compound & symmetry & case & method & result \\
\hline
BaSrCo4P8 & P4/mmm & - & r2SCAN & cell volume per atom 16.8 Å³ per atom \\
ordered Mg0.75Zn0.25Pt & I4/mmm & neutral Mg_{Zn} defect, 32-atom cell, from the pure elements & PBEsol & energy of formation -0.42 eV \\
(110) Heusler YAu2In surface & Fm-3m & 7.3 Å film & HSE06 & calculated electronic band gap 0.00 eV \\
GaAlBi2 & R3m & (11-20) surface, 6.7 Å film & HISS & ionization potential (IP) 4.69 eV \\
MgHgO2 & C2/c & - & HSE06 & ΔHf -1.47 eV per atom \\
scheelite-type YVO4 & - & Au_{V} defect, 1 in 4 & PBEsol & total magnetic moment per cell 2 μB; highest spin magnetic moment among all atomic sites 0.458 μB \\
(110) Mg2RhAu surface & Fm-3m & 8.9 Å film & LDA & calculated electronic band gap 0.00 eV \\
CaAu2Zn2Ga2 & R-3m & Al_{Zn} defect, 1 in 8 & r2SCAN & substitution energy E_sub -0.33 eV \\